interstitial oxygen near the interface between amorphous Al2O3 and the underlying amorphous InGaZnO4, 1.5 Å into the amorphous InGaZnO4 from interface 2, bonded to 1 In + 2 O at charge +2, bonded to 1 Al + 1 Ga + 1 In + 1 Zn at charge -2 by HISS (remark: one site in one model; shallow levels aren't counted; includes a wider rearrangement of the stack; its depth differs with its charge) → stable charge with the Fermi level at the VBM of amorphous InGaZnO4 2 e, stable charge with the Fermi level at the CBM of amorphous InGaZnO4 -2 e